First-principles data

compound  system  method  remark  result
reaction of adsorbed SiI with adsorbed H to give adsorbed HI and adsorbed Si on the (100) surface of CoSi terminated by both Co and Si  -  r2SCAN+rVV10//rev-vdW-DF2  not checked against measurements; the slab's lower magnetic state isn't used  reaction energy at infinite separation of the adsorbed species 1.25 eV
gas-phase reaction BiFCl2 → BiCl2 + F  -  r2SCAN-D4//PBE0-D3(BJ)  not checked against measurements  enthalpy of bond dissociation at 298 K 407.5 kJ mol⁻¹
alpha-aluminium oxide  substitutional iron on the aluminum site, ground-state configuration in each charge state  r²SCAN  not checked against measurements  relaxation volume (charge state +1, electron reservoir at the VBM) 0.8 Å^3; defect relaxation volume in charge state +1 at EF = E_CBM 8.7 Å^3
a-InZnO (In:Zn = 1:1)  O atom (bonded to 3 In and 1 Zn; 3.31 Å from the defect) at an O vacancy holding one H (charge +1; as H on metal; the missing O was bonded to 4 In; nearest metals In at 2.1 Å, In at 2.2 Å, In at 2.8 Å, Zn at 3.2 Å and In at 3.2 Å)  HSE06 on r2SCAN geometries  such values missed their lab check; a learned potential made the glass; includes a lasting rearrangement of the glass  ¹⁷O quadrupole coupling constant (C_Q) 2.60 MHz